Simulation summary

* MoGaGe (space group I4mm): r²SCAN cell volume per atom 15.1 Å3/atom